First-principles data

Compound; Symmetry; Case; Functional; Remark; Result
BaZrFe4P4; C2/m; -; DFT (PBEsol); -; density of electronic states g(E) within roughly 0.2 eV on either side of the Fermi level 0.629 states/eV per atom
IrCo2Ni; P4/mmm; -; DFT (PBEsol); -; "density of electronic states g(E) within roughly 0.2 eV on either side of the Fermi level 1.488 states/eV per atom; average band velocity magnitude at EF 2.586 10⁵ m/s; spin polarization ratio near the Fermi energy -36.95 %; largest local spin magnetic moment μ_spin 1.671 μB"
Pd3In2CuSn2; Pmm2; on the lattice of Pd3Ag2CuSn2; DFT (PBEsol); -; density of electronic states g(E) within roughly 0.2 eV on either side of the Fermi level 0.276 states/eV per atom
Au4CuAl5; P-6m2; -; DFT (PBE); -; density of electronic states g(E) within roughly 0.2 eV on either side of the Fermi level 0.396 states/eV per atom
Ge4S4Te3Se; -; sheet; DFT-LDA; -; density of electronic states g(E) within roughly 0.2 eV on either side of the Fermi level 0.471 states/eV per atom
BaPt5; P6/mmm; -1% biaxial strain in the (0001) plane; DFT (PBE); -; "density of electronic states g(E) within roughly 0.2 eV on either side of the Fermi level 0.660 states/eV per atom; energy difference ΔE with respect to the unstrained lattice 2.868 meV per atom; direction-averaged in-plane stress σip (positive for tension) -2.153 GPa"
Ta4OsFe2Ir; R-3m; -1.2% uniaxial strain along [0001]; r2SCAN meta-GGA; -; "density of electronic states g(E) within roughly 0.2 eV on either side of the Fermi level 0.617 states/eV per atom; spin polarization ratio near the Fermi energy 37.54 %; largest local spin magnetic moment μ_spin 2.126 μB; energy difference ΔE with respect to the unstrained lattice 1.814 meV per atom; uniaxial stress (+ tensile, − compressive) -3.142 GPa"
ZnSc2PbO6; P-6m2; -; DFT-LDA; doubtful; density of electronic states g(E) within roughly 0.2 eV on either side of the Fermi level 0.115 states/eV per atom
CoPtPdNi; Pmmm; -; DFT (PBEsol); -; "density of electronic states g(E) within roughly 0.2 eV on either side of the Fermi level 1.372 states/eV per atom; average band velocity magnitude at EF 2.643 10⁵ m/s; spin polarization ratio near the Fermi energy -71.17 %; largest local spin magnetic moment μ_spin 1.884 μB"
RuCo3Ni; R3m; -; r2SCAN meta-GGA; -; "density of electronic states g(E) within roughly 0.2 eV on either side of the Fermi level 0.997 states/eV per atom; spin polarization ratio near the Fermi energy -30.42 %; largest local spin magnetic moment μ_spin 1.939 μB"
ordered HfSi0.75Ge0.25; Cmmm; on the lattice of Ti4Si3Ge; DFT (PBE); -; density of electronic states g(E) within roughly 0.2 eV on either side of the Fermi level 0.329 states/eV per atom
ScZn2Ge2; I4/mmm; -; r2SCAN meta-GGA; -; density of electronic states g(E) within roughly 0.2 eV on either side of the Fermi level 0.309 states/eV per atom
AgCu4Al5; C2/m; +2.4% uniaxial strain along [010]; DFT (PBE); -; "density of electronic states g(E) within roughly 0.2 eV on either side of the Fermi level 0.225 states/eV per atom; energy difference ΔE with respect to the unstrained lattice 3.488 meV per atom; uniaxial stress (+ tensile, − compressive) 3.292 GPa"
SrHfZn2; P4/mmm; +2% uniaxial strain along [001], other dimensions held; DFT (PBE); -; "density of electronic states g(E) within roughly 0.2 eV on either side of the Fermi level 0.605 states/eV per atom; energy difference ΔE with respect to the unstrained lattice 2.032 meV per atom; uniaxial stress (+ tensile, − compressive) 1.641 GPa"
Co2NiGe6; P-3m1; -; DFT (PBEsol); -; density of electronic states g(E) within roughly 0.2 eV on either side of the Fermi level 0.315 states/eV per atom
HfVO4; I-4m2; started as I-4m2; revTPSS; -; "density of electronic states g(E) within roughly 0.2 eV on either side of the Fermi level 0.543 states/eV per atom; spin polarization ratio near the Fermi energy 99.60 %; largest local spin magnetic moment μ_spin 1.032 μB"